Calculated properties

* C2CrMo3N2 in P3m1: LDA density of electronic states g(E) within roughly 0.2 eV on either side of the Fermi level 0.373 states/eV per atom
* Sc4TiN4 in I4/m, (100) surface, 7.0 Å film: PBEsol γ_surf 2.0 J/m2
* GeMg3P4Rb2 in C222: HSE06 calculated maximum gap around the Fermi energy 1.654 eV, calculated highest occupied to lowest unoccupied eigenvalue gap 1.654 eV
* Al3Ni2Rh in P4/mmm: r2SCAN+rVV10 calculated energy gap 0.0 eV